Computed values

Calculations on CaBiO2F in P2_1/m with r²SCAN yield an average volume per atom of 16.8 Å3/atom.

Calculations on NbSiO4 in I4_1/amd with HSE06 yield a calculated minimum vertical gap between the valence and conduction bands of 2.58 eV.

Calculations on Sr2Ag4Zn3Ga in P-4m2 with r²SCAN yield an interband ε_2 at 0.5 eV of 110, an interband ε_2 at 0.75 eV of 63, an interband ε_2 at 1 eV of 42, an interband ε_2 at 1.25 eV of 32, an interband ε_2 at 1.5 eV of 24 and an interband ε_2 at 2 eV of 11.

Calculations on K7Ta(SO4)6 in R-3 with r²SCAN yield a 2p-projected electron count per O site in the occupied bands of 4.9 and a centroid of the occupied O 2p PDOS (E_VBM = 0) of -2.61 eV.